{"formula": "MgRhCuSn (110) surface", "sg": "No. 216", "case": "11.1-Å-thick slab", "xc": "vdW-DF-cx", "computed band-gap energy [eV]": 0.00}
{"formula": "SrMg5In6 (010) surface", "sg": "No. 65", "case": "7.1-Å-thick slab", "xc": "PBEsol", "E_vac − EF [eV]": 3.86}
{"formula": "Ti3Pd5", "sg": "No. 123", "xc": "HISS", "density of states within about 0.4 eV of the Fermi energy [states/eV per atom]": 0.447}
{"formula": "3R-copper indium oxide", "case": "indium-site rhenium (Re_In), 1/7 substitution", "xc": "HSE06", "remark": "doubtful: it includes the strain energy of another functional's geometry", "substitution energy [eV]": 2.72}
{"formula": "TaNbCN", "sg": "P63mc", "xc": "HSEsol", "density of states within about 0.4 eV of the Fermi energy [states/eV per atom]": 0.255}
{"formula": "NiAs-type scandium monotelluride", "xc": "HSE06", "remark": "doubtful: it includes the strain energy of another functional's geometry", "heat of formation [eV/atom]": -1.33}
{"formula": "SrPtGe (001) surface", "sg": "No. 198", "case": "6.6-Å-thick slab", "xc": "r2SCAN", "γ_surf [J/m2]": 1.04}
{"formula": "ZrSn2SSe5", "sg": "No. 8", "case": "two-dimensional crystal, 1-layer", "xc": "HSE12s", "electron affinity [eV]": 5.45}
{"formula": "Ga3AlN3P", "sg": "Pm", "case": "Si substituting for N (site 1 of 3), 1 in 12", "xc": "r2SCAN", "substitution energy [eV]": 4.13}
{"formula": "In2BSb3", "sg": "I-4m2", "xc": "PBEsol", "remark": "without LO-TO splitting", "ω_max(Γ) [cm⁻¹]": 453}
{"formula": "Ba2MoCrO6", "sg": "Fm-3m", "case": "Nb substituting for Mo, 1 in 4", "xc": "GAM", "remark": "doubtful", "density of states within about 0.4 eV of the Fermi energy [states/eV per atom]": 0.275, "spin polarization near the Fermi level [%]": -60.41, "net spin magnetic moment per cell [μB]": 9.427, "maximum local spin moment [μB]": 2.773}
{"formula": "Ti2NiAl3", "sg": "P63/mmc", "xc": "PBEsol", "density of states within about 0.4 eV of the Fermi energy [states/eV per atom]": 0.926, "spin polarization near the Fermi level [%]": -7.08, "maximum local spin moment [μB]": 0.496}
{"formula": "SrAg2GaSn", "sg": "No. 44", "case": "neutral silver-on-gallium antisite (Ag_Ga), 25-atom supercell, elemental reference states", "xc": "r²SCAN+SOC", "remark": "doubtful: it includes the strain energy of another functional's geometry", "formation enthalpy [eV]": 0.57}
{"formula": "RbTlI2 (10-10) surface", "sg": "No. 166", "case": "7.2-Å-thick slab", "xc": "r2SCAN", "electron affinity [eV]": 1.68}
{"formula": "δ-Al3Ni2", "sg": "No. 164", "case": "nickel-site cobalt (Co_Ni), 1/18 substitution", "xc": "PBEsol", "substitution energy [eV]": 0.29}
{"formula": "SrZn2 (11-20) surface", "sg": "No. 191", "case": "11.1-Å-thick slab", "xc": "PBEsol", "γ_surf [J/m2]": 0.84}